First-principles data

compound & space group & system & functional & remark & result \\
\hline
TaMnFe4 & P-6m2 & on the lattice of VMnFe4 & PBEsol & doubtful: the average over energy may be far from the value at the Fermi level itself, and can even change the other way & average DOS within approximately ±0.4 eV of the Fermi level 1.326 states/eV per atom \\
trigonal In$_4$Cu$_7$Pd & P$\bar{3}$m1 & uniaxial strain ∥ [11$\bar{2}$0]: +1%, transverse dimensions constant & WC & - & average DOS within approximately ±0.4 eV of the Fermi level 0.230 states/eV per atom \\
LiPbTiH6 & I-4m2 & - & PBE & doubtful: the average over energy may be far from the value at the Fermi level itself, and can even change the other way & average DOS within approximately ±0.4 eV of the Fermi level 0.328 states/eV per atom; spin polarization near the Fermi level 46.30 % \\
trigonal NbZr$_5$C$_3$N$_3$ & P3m1 & - & PBE & - & average DOS within approximately ±0.4 eV of the Fermi level 0.281 states/eV per atom \\
hexagonal ZrW$_3$S$_4$Se$_4$ & P$\bar{6}$m2 & (0001) plane strained biaxially by -2.4% & PBE+D3(BJ) & - & average DOS within approximately ±0.4 eV of the Fermi level 0.282 states/eV per atom; strain energy per atom 14.88 meV/atom; mean in-plane normal stress in the tension-positive convention -4.916 GPa \\
bcc As & - & - & r2SCAN+D3(BJ) & - & average DOS within approximately ±0.4 eV of the Fermi level 0.502 states/eV per atom; energy relative to the Pm$\bar{3}$m phase 448.9 meV/atom \\
TiCoPt3Si10 & R3m & - & PBE & - & average DOS within approximately ±0.4 eV of the Fermi level 0.306 states/eV per atom \\
trigonal Ge$_2$BiGaTe$_5$ & P3m1 & ordered P3m1 structure with 40% unlike-atom pairs & optB86b-vdW & - & average DOS within approximately ±0.4 eV of the Fermi level 0.342 states/eV per atom \\
trigonal MoW$_2$NbS$_8$ & P3m1 & (0001) plane strained biaxially by +1% & PBE+D3(BJ) & doubtful & average DOS within approximately ±0.4 eV of the Fermi level 0.188 states/eV per atom \\
hexagonal ReMo$_2$WS$_8$ & P$\bar{6}$m2 & uniaxially strained by +3% along [11$\bar{2}$0] & PBE+D3(BJ) & - & average DOS within approximately ±0.4 eV of the Fermi level 0.267 states/eV per atom; strain energy per atom 7.340 meV/atom; axial stress under uniaxial loading (tensile positive) 4.307 GPa \\
PtNi2GeSi2 & Pmm2 & - & LDA & - & average DOS within approximately ±0.4 eV of the Fermi level 0.269 states/eV per atom \\
rhombohedral NbZr$_6$N$_7$ & R$\bar{3}$m & - & AM05 & - & average DOS within approximately ±0.4 eV of the Fermi level 0.328 states/eV per atom \\
Sn2Si4C5Ge & Pm & +1% uniaxial strain along [100] & r2SCAN & - & average DOS within approximately ±0.4 eV of the Fermi level 0.080 states/eV per atom \\
orthorhombic CdAl$_{13}$Co$_2$ & Amm2 & (001) plane strained biaxially by -1% & PBE & - & average DOS within approximately ±0.4 eV of the Fermi level 0.400 states/eV per atom; strain energy per atom 1.495 meV/atom; mean in-plane normal stress in the tension-positive convention -1.520 GPa \\
CdCuPb2O4 & I4mm & - & LDA & - & average DOS within approximately ±0.4 eV of the Fermi level 0.203 states/eV per atom \\
orthorhombic Pt$_2$CrB$_3$ & Amm2 & in the unit cell of CrNi$_2$B$_3$ & PBEsol & - & average DOS within approximately ±0.4 eV of the Fermi level 0.450 states/eV per atom \\
Ta3Mo2CrN6 & P3m1 & - & PBE & - & average DOS within approximately ±0.4 eV of the Fermi level 0.439 states/eV per atom \\
orthorhombic PbCs$_2$Te$_3$ & Cmcm & - & r2SCAN & - & average DOS within approximately ±0.4 eV of the Fermi level 0.224 states/eV per atom \\
rhombohedral FeMn$_2$Te$_3$ & R32 & (0001) plane strained biaxially by -2.25% & LDA & - & average DOS within approximately ±0.4 eV of the Fermi level 1.157 states/eV per atom; spin polarization near the Fermi level -43.34 %; maximum atom-resolved spin moment 3.410 μ_B \\
trigonal SnPb$_6$AlZr$_{10}$ & P$\bar{3}$1m & - & LDA & - & average DOS within approximately ±0.4 eV of the Fermi level 0.637 states/eV per atom \\
monoclinic Sn$_2$Zr$_2$SSe$_7$ & Cm & (100) plane strained biaxially by -1.5% & PBE+D3(BJ) & doubtful & average DOS within approximately ±0.4 eV of the Fermi level 0.228 states/eV per atom \\
tetragonal Nb$_3$Ru$_3$CN$_5$ & P4mm & - & PBEsol & - & average DOS within approximately ±0.4 eV of the Fermi level 0.521 states/eV per atom; maximum atom-resolved spin moment 0.104 μ_B \\
hexagonal Mo$_5$TaN$_6$ & P$\bar{6}$m2 & - & PW91 & - & average DOS within approximately ±0.4 eV of the Fermi level 0.516 states/eV per atom \\
monoclinic Ni$_8$GeSi$_3$ & Pm & - & RPBE & - & average DOS within approximately ±0.4 eV of the Fermi level 0.425 states/eV per atom \\